Calculated properties

Calculations on RuS (space group P4/nmm) with r2SCAN+rVV10 yield a Ru 4d orbital occupancy per atom of 7.2, a normalized first moment of the occupied Ru 4d projected density of states about E$_F$ of -2.95 eV, a S 3p orbital occupancy per atom of 4.1 and a normalized first moment of the occupied S 3p projected density of states about E$_F$ of -5.47 eV.

Calculations on triclinic C$_{30}$H$_{24}$Mo$_4$N$_6$Ni$_2$O$_{14}$ (space group P-1, No. 2) with r2SCAN+rVV10 yield an electron DOS effective mass of 3.9 m_e, an effective DOS N$_c$ (T = 300 K) of 1.9e+20 per cm³, a gap to the next-higher conduction band in the same spin channel of 0.06 eV, an energy separation to the opposite-spin conduction band minimum of 0.02 eV, an effective mass of a hole (m*$_h$) of 9.1 m_e and a hole DOS mass m$_{dh}$ of 4.1 m_e.

With r2SCAN meta-GGA, we obtain for tetragonal CaMgAu$_2$ (space group P4/mmm, No. 123) an electronic density of states N(E$_F$) with SO coupling of 0.36 per eV per atom.

With r2SCAN+rVV10, we obtain for layered monoclinic GeS$_2$ an effective mass of holes in the a direction of 1.4 m_e, a m*$_h$,b of 4.0 m_e and an effective mass of holes in the c direction of 16 m_e.

With r2SCAN meta-GGA, we obtain for tetragonal Ca$_3$LaMg$_4$ (space group P4/mmm, No. 123) a reflectance at a wavelength of 450 nm of 57 %, a reflectance at a wavelength of 550 nm of 57 %, a reflectance at a wavelength of 633 nm of 62 % and a reflectance at a wavelength of 650 nm of 62 %.

With r2SCAN+rVV10, we obtain for orthorhombic Cu(O$_2$)F (space group C222$_1$, No. 20) a L* value of 79, a CIELAB a* of 0.00, a CIE b* of -4 and a CIELAB chroma of 4.

With r2SCAN meta-GGA, we obtain for tetragonal Mg$_3$RhIn$_4$ (space group I4/mmm, No. 139) a ħω_p of 6.09 eV, a v$_F$,rms of 8.73 ×10⁵ m/s, a ρ$_{0λ}$ product of 12.4 ×10⁻¹⁶ Ω m², an ω$_p$,min of 4.36 eV, a maximum Drude plasma frequency of 6.78 eV and a ρ × λ (best axis) of 10.4 ×10⁻¹⁶ Ω m².

With r2SCAN meta-GGA, we obtain for monoclinic Ag$_2$Au$_5$Zn$_5$ (space group C2/m, No. 12) an atomic volume of 16 Å³ per atom.

With r2SCAN meta-GGA, we obtain for orthorhombic ZrIrIn$_2$ (space group Cmcm, No. 63) an absorption cross section per unit volume of a small sphere in water from 400 to 700 nm of 14 μm²/μm³ and an absorption cross section per unit volume of a small sphere in water from 700 to 1350 nm of 3.7 μm²/μm³.

Calculations on tetragonal Ca$_5$Pt$_2$Sb (space group I4/mcm, No. 140) with r2SCAN meta-GGA yield an elastic shear modulus of 21.3 GPa, a Young's modulus of 54.8 GPa, a Poisson's ratio of 0.29, a ρ of 5.37 g/cm^3, an inverse volume compressibility of 41.6 GPa and an A$_U$ of 0.52.

Calculations on tetragonal Ba$_2$GaAl$_4$Ge$_3$ (space group P-4m2, No. 115) with r2SCAN meta-GGA yield a L* value of 80, a CIELAB a* of -2, a CIE b* of 0.00 and a CIELAB chroma of 2.

With r2SCAN meta-GGA, we obtain for tetragonal Ca$_5$Au$_2$Ge (space group I4/mcm, No. 140) a ħω_p of 1.91 eV, a v$_F$,rms of 3.26 ×10⁵ m/s, a ρ$_{0λ}$ product of 47.8 ×10⁻¹⁶ Ω m², an ω$_p$,min of 1.86 eV, a maximum Drude plasma frequency of 1.93 eV and a ρ × λ (best axis) of 46.6 ×10⁻¹⁶ Ω m².